glassy Ga2O3, Ga atom (bonded to 5 O; 3.47 Å from the defect) at interstitial H (charge -1; as a hydroxyl; nearest metals Ga at 2.5 Å, Ga at 2.5 Å, Ga at 2.7 Å, Ga at 2.9 Å and Ga at 3.1 Å) by r²SCAN (remark: not checked against measurements; a learned potential made the glass; metals trap two of the electrons; without the cell's charged background, about 0.2 eV higher per unit of positive charge; with the core hole its sign may differ) -> initial-state Ga 1s core-level binding energy shift relative to the Ga average in the defect-free film 0.24 eV, Ga 1s binding energy shift in the initial-state approximation, relative to the same atom without the defect 0.06 eV
a-In–Ga–Zn–O with cation ratio In:Ga:Zn = 1:4:1, O atom (bonded to 2 Ga and 1 Zn; 3.07 Å from the defect) at an O vacancy (charge 0; the missing O was bonded to 3 Ga; nearest metals Ga at 2.2 Å, Ga at 2.3 Å, Ga at 2.3 Å, Zn at 2.8 Å and Ga at 3.1 Å) by HSE06 on r²SCAN geometries (remark: such values missed their lab check; a learned potential made the glass; includes a lasting rearrangement of the glass) -> NQCC C_Q for ¹⁷O 5.17 MHz
orthorhombic CaNiIn4 (#63), (001) top surface, current along [100], single crystal with fully diffuse surfaces by r²SCAN + a Boltzmann size-effect model (remark: not checked against measurements; its bulk resistivity comes from a calculation that missed its lab check) -> line resistivity at 295 K (5 nm CD, aspect ratio 1) 31.7 μΩ-cm, line resistivity at 295 K (10 nm CD, aspect ratio 1) 20.6 μΩ-cm, line resistivity at 295 K (20 nm CD, aspect ratio 1) 14.9 μΩ-cm
bare tetragonal SrTiO3(001), SrO-ended, ordered monolayer of the phosphonic acid C18H39O3P (R-PO(OH)2 → RPO3H* + H*, R = octadecyl, H* on a surface anion), 2.2 molecules per nm², 2 per cell by rev-vdW-DF2 (remark: this kind of calculation missed its lab check; such changes were mostly too negative; protons moved, so the layer isn't quite the equation's product; includes a rearrangement of the surface) -> ΔΦ (vacuum level shift, no band bending) 1.93 eV
amorphous gallium-zinc oxide (1:1 Ga:Zn), O atom (bonded to 2 Ga and 1 Zn; 3.17 Å from the defect) (the higher in coupling of 2 such) at an O vacancy (charge +2; the missing O was bonded to 2 Ga and 1 Zn; nearest metals Ga at 1.9 Å, Zn at 2.0 Å, Ga at 2.7 Å, Ga at 3.3 Å and Zn at 3.4 Å) by LAK on r²SCAN geometries (remark: such values missed their lab check; a learned potential made the glass) -> NQCC C_Q for ¹⁷O 4.98 MHz
rhombohedral perovskite LaAlO3, substitutional Co on the Al site (Co_Al), net spin 2 μB at charge 0 and 3 μB at charge -1, in a metastable form at charge 0 by r²SCAN (remark: a lower electronic state was found; such energies were too low in their lab check) -> vertical emission energy for radiative electron capture at charge state 0 1.55 eV, vertical optical ionization energy, electron to the conduction band, initial charge state -1 3.63 eV, E_em^vert (h⁺ capture, initial q = -1) 0.76 eV, vertical hole photoionization energy of the defect in charge state 0 2.84 eV
HfSiO4 (I41/amd), F on O's site next to Si on Hf's site, in its lowest form at each charge by HSE (remark: not checked against measurements) -> relaxation volume of the defect with charge 0 2.5 Å^3
monoclinic ZrO2, Sc–Cl complex (Sc_Zr–Cl_O), in its lowest form at each charge by HSE (remark: it may have changed its form; not checked against measurements) -> ΔE_form (-2% biaxial strain, (001) plane, q = 0) 211 meV
wurtzite InN (P63mc), Se on N's site by HSE (remark: a further charge may be stable; this method missed its lab check) -> highest stable charge state 1 e, q_min (lowest stable charge state) 0.00 e
aqueous reaction of H3PO4 plus H3O⁺ with Si(OH)3-OB(OH)2 (a cluster representing borosilicate glass) that breaks the Si-O bond, 3 further explicit waters, etchant at 1 mol/L, its parts already together, associative path by PBE0-D3(BJ)/SMD//B3LYP-D4 (remark: this method missed its lab check) -> ΔG‡(25 °C, largest rise from reactants or any earlier minimum) 61.1 kJ mol⁻¹, log10 of the Eyring rate constant per bond (s⁻¹) at 25 °C and 1 M preassociated etchant 2.1
amorphous HfO2 layer between (001)-oriented TaN electrodes with an additional 4.8 oxygen atoms per square nanometre, O atom (bonded to 1 Ta at 2.10 Å and 3 Hf at 2.12 to 2.34 Å; 2.6 Å from the defect's centre; 2.0 Å into the amorphous HfO2 from the electrode's outer plane) at an O vacancy (2.0 Å into the amorphous HfO2 from the electrode's outer plane) in a stack by LAK ΔSCF on r²SCAN geometries (remark: atoms' shifts narrowly missed their lab check; one small model of the interface; the stack has a lower, rebuilt form; includes a wider rearrangement of the stack; atoms move off their sites; the oxide's binding energies are probably too high) -> O 1s XPS peak position in binding energy (E_F = 0, calibrated to one measured peak) 531.09 eV
Si3N4(10-10) (β phase, clean surface + 3.0 adsorbed HBr per nm²), reaction HBr(g) → HBr(surface, split or whole), 1.32 nm² cell by r²SCAN+rVV10 (remark: not checked against measurements; a rebuilt layer, which a real surface needn't reach) -> avg. reaction energy, zero to current coverage -4.22 eV, ΔE_r averaged over the coverage interval starting at 2.3 nm⁻² and ending at this coverage -3.80 eV
the aqueous cleavage of the Ge-H bond of GeH3-H by water (helped by H3PO4), 3 further explicit waters, etchant at 1 mol/L, direct path with no adduct by ωB97M-V/SMD//B3LYP-D4 (remark: this method missed its lab check; ωB97M-V's barriers for Ge and SiGe are far above those from measured etch rates) -> ΔG‡(25 °C, largest rise from reactants or any earlier minimum) 160.1 kJ mol⁻¹, per-bond log10 TST rate (rate in s⁻¹) for 1 M etchant at T = 25 °C -15.2, log_10 of the second-order transition-state theory rate constant per bond in M⁻¹ s⁻¹ (25 °C, dilute limit) -15.2
a-In–Ga–Zn–O with cation ratio In:Ga:Zn = 2:1:3, O atom (bonded to 1 In, 1 Ga and 1 Zn; 2.62 Å from the defect) at an O vacancy with one H 3.6 Å away (charge -1; as H on metal; the missing O was bonded to 1 In, 2 Ga and 1 Zn; the metals nearest to the vacant site are Ga at 1.3 Å, In at 1.7 Å, Zn at 2.7 Å, Ga at 3.1 Å and Zn at 3.3 Å) by LAK on r²SCAN geometries (remark: such values missed their lab check; a learned potential made the glass; metals trap two of the electrons, and in HSE06 such forms are almost never as stable as charge +1) -> NQCC C_Q for ¹⁷O 4.36 MHz
clean, dimerized Si0.5Ge0.5(100) with p(2x2) dimer buckling, Pt atom (in C8H13Pt; bonded to 3 C, and to Ge of the surface) of reacted Pt(MeCp)Me3 (split into C8H13Pt (on Ge and Si) and CH3 (on Si)), coverage 0.82 per nm² by r²SCAN ΔSCF on r²SCAN+rVV10 geometries (remark: its lab check passed, but had no case like this; one random arrangement of the alloy; its calibration, in a metal, may not carry over; other products may be lower; less sure, as electrons probably drifted into a level that the hole pulls down; less sure for a transition metal in a compound) -> Pt 4f7/2 binding energy (referenced to the vacuum level of the adsorbate-free surface, calibrated to one measured line) 77.89 eV
the reaction Al(acac)Cl* → AlCl* + acac* on Al/Cu-terminated η2-CuAl(001) (axes b < c < a), acac: acetylacetonate by r²SCAN+rVV10//rev-vdW-DF2 (remark: the same calculation in rev-vdW-DF2 missed its lab check) -> E_TS − E_IS, with the adsorbed reactant as initial state 1.93 eV